Computed values

Formula; Space group; System; Method; Calculated band gap [eV]
AlAs2Ga3P2; #25; P = 0.5 GPa; DD-r²SCANH; 2.05